HISS run on Mg3MnO4 in Cmmm (remark: not the ground state) finished: largest spin moment on one atom = 4.435 μB
mBEEF run on FeCoPt in P63/mmc finished: calculated band gap = 0.00 eV
HSE06+D3 run on C3H5NTe2 in P-1, no. 2, at 4 GPa finished: calculated smallest direct gap = 2.026 eV
LDA run on InAl3N3Sb in Cm finished: density of states within about 0.2 eV of the Fermi level = 0.227 states/eV per atom
HSE06 run on Pb2NiO3F in P4/nmm, no. 129 finished: formation energy = -1.22 eV/atom
HISS run on V2RhNi in P4/mmm finished: density of states within about 0.2 eV of the Fermi level = 0.648 states/eV per atom, mean Fermi velocity = 5.124 10⁵ m/s
r2SCAN run on CsScSSe in R3m finished: electron effective mass = 0.55 m_e
rVV10 run on C12H16CdN2O8 in C2/m, at 6 GPa finished: electron effective mass = 1.45 m_e